Simulation summary

| Formula | Case | Functional | Remark | Result |
|---|---|---|---|---|
| aqueous-phase scission of the Si-O linkage by HF with H₃O⁺ in the Si(CH₃)₂(OH)-OH cluster representing a low-κ organosilicate dielectric | 3 further explicit waters, etchant at 1 mol/L, its parts already together, direct path with no adduct | ωB97M-V/C-PCM//B3LYP-D4 | this method missed its lab check | Gibbs energy of the reactant complex relative to the separated reactants (25 °C) 2.1 kJ/mol; Gibbs energy of the transition state relative to the separated reactants (Si-F forms, Si-O breaks and 3 H transfers, 25 °C) 53.0 kJ/mol; Gibbs energy of the product complex relative to the separated reactants (25 °C) -22.2 kJ/mol |
| aqueous cleavage of the Si-Si bond of SiH-Si across the dimer of a nine-atom cage cut from Si(100) and capped with H (a cluster model of silicon) by F⁻ | 3 further explicit waters, etchant at 1 mol/L, associative path | ωB97M-V/C-PCM//B3LYP-D4 | this method missed its lab check | Gibbs energy of the reactant complex relative to the separated reactants (25 °C) 40.4 kJ/mol; Gibbs energy of the first transition state relative to the separated reactants (Si-F forms, 25 °C) 65.6 kJ/mol; Gibbs energy of the first intermediate relative to the separated reactants (adduct, 25 °C) 47.7 kJ/mol; Gibbs energy of the second intermediate relative to the separated reactants (with the bond broken and a new group on the center, 25 °C) 53.7 kJ/mol; Gibbs energy of the third intermediate relative to the separated reactants (with the bond broken and a new group on the center, 25 °C) 58.3 kJ/mol; Gibbs energy of the fourth transition state relative to the separated reactants (H transfer, 25 °C) 78.8 kJ/mol |
| reaction of the ZrO₂ model cluster Zr(OH)₃-OZr(OH)₃ with HF₂⁻ and NH₄⁺ in water that breaks the Zr–O bond | 3 further explicit waters, etchant at 1 mol/L, its parts already together, a path on which the metal first binds the new group | ωB97M-V/SMD//B3LYP-D4 | this method missed its lab check; includes the metal's uptake of water; the metal may hold too few waters; forms with a further bridge, which can be much lower, were left out | Gibbs energy of the reactant complex relative to the separated reactants (25 °C) -46.1 kJ/mol; Gibbs energy of the first transition state relative to the separated reactants (Zr-F forms, 25 °C) -33.4 kJ/mol; Gibbs energy of the first intermediate relative to the separated reactants (with the bond whole and a new group other than water on the metal, 25 °C) -102.0 kJ/mol; Gibbs energy of the second transition state relative to the separated reactants (2 H transfers, 25 °C) -54.3 kJ/mol; Gibbs energy of the second intermediate relative to the separated reactants (with the bond whole and a new group other than water on the metal, 25 °C) -89.8 kJ/mol; Gibbs energy of the third intermediate relative to the separated reactants (with the bond whole and a new group other than water on the metal, 25 °C) -154.5 kJ/mol |
| aqueous cleavage of the Si-O bond of Si(OH)2-O in the ring Si(OH)2O(Si(OH)2O)3 (a cluster model of SiO2) by F⁻ | 3 further explicit waters, etchant at 1 mol/L, associative path | PBE0-D3(BJ)/SMD//B3LYP-D4 | this method missed its lab check | Gibbs energy of the reactant complex relative to the separated reactants (25 °C) -24.0 kJ/mol; Gibbs energy of the first transition state relative to the separated reactants (Si-F forms, 25 °C) 18.8 kJ/mol; Gibbs energy of the intermediate relative to the separated reactants (adduct, 25 °C) 0.3 kJ/mol; Gibbs energy of the second transition state relative to the separated reactants (Si-O breaks, 25 °C) 34.2 kJ/mol; Gibbs energy of the product complex relative to the separated reactants (25 °C) -4.2 kJ/mol |
| Si–Ge bond cleavage in SiH(GeH₃)F-GeH₃ (a cluster model of SiGe) by F⁻ in aqueous solution | 3 further explicit waters, etchant at 1 mol/L, associative path | LC-ωPBE-D3(BJ)/SMD//B3LYP-D4 | this method missed its lab check | Gibbs energy of the reactant complex relative to the separated reactants (25 °C) 34.0 kJ/mol; Gibbs energy of the first intermediate relative to the separated reactants (adduct, 25 °C) 9.9 kJ/mol; Gibbs energy of the second transition state relative to the separated reactants (Si-Ge breaks, 25 °C) 64.4 kJ/mol; Gibbs energy of the second intermediate relative to the separated reactants (with the bond broken and a new group on the center, 25 °C) 59.5 kJ/mol; Gibbs energy of the third intermediate relative to the separated reactants (with the bond broken and a new group on the center, 25 °C) 60.7 kJ/mol; Gibbs energy of the fourth transition state relative to the separated reactants (H transfer, 25 °C) 55.1 kJ/mol |
| the aqueous cleavage of the Si-N bond of Si(NHSiH3)F2-NHSiH3 (a cluster model of silicon nitride) by H3PO4 | 3 further explicit waters, etchant at 1 mol/L, associative path | ωB97M-V/C-PCM//B3LYP-D4 | this method missed its lab check | Gibbs energy of the reactant complex relative to the separated reactants (25 °C) 32.8 kJ/mol; Gibbs energy of the first transition state relative to the separated reactants (Si-O forms, 25 °C) 33.9 kJ/mol; Gibbs energy of the first intermediate relative to the separated reactants (adduct, 25 °C) 33.8 kJ/mol; Gibbs energy of the second transition state relative to the separated reactants (2 H transfers, 25 °C) 45.2 kJ/mol; Gibbs energy of the second intermediate relative to the separated reactants (adduct, 25 °C) -2.0 kJ/mol; Gibbs energy of the third transition state relative to the separated reactants (Si-N breaks, 25 °C) 11.4 kJ/mol |
| breaking of the Ge-H bond by aqueous HF₂⁻ in germanium modeled as the cluster Ge(GeH₃)₂(OH)-H | 3 further explicit waters, etchant at 1 mol/L, associative path | PBE0-D3(BJ)/SMD//B3LYP-D4 | this method missed its lab check | Gibbs energy of the reactant complex relative to the separated reactants (25 °C) 23.4 kJ/mol; Gibbs energy of the intermediate relative to the separated reactants (adduct, 25 °C) 42.0 kJ/mol; Gibbs energy of the second transition state relative to the separated reactants (Ge-H breaks and H transfer, 25 °C) 115.3 kJ/mol; Gibbs energy of the product complex relative to the separated reactants (25 °C) 12.4 kJ/mol |
| the aqueous cleavage of the Ge-H bond of Ge(OH)3-H by HF | 3 further explicit waters, etchant at 1 mol/L, associative path | ωB97M-V/SMD//B3LYP-D4 | this method missed its lab check | Gibbs energy of the reactant complex relative to the separated reactants (25 °C) 23.2 kJ/mol; Gibbs energy of the first transition state relative to the separated reactants (Ge-F forms and 2 H transfers, 25 °C) 45.0 kJ/mol; Gibbs energy of the intermediate relative to the separated reactants (adduct, 25 °C) 43.1 kJ/mol; Gibbs energy of the second transition state relative to the separated reactants (Ge-H breaks and H transfer, 25 °C) 121.3 kJ/mol; Gibbs energy of the product complex relative to the separated reactants (25 °C) -6.4 kJ/mol |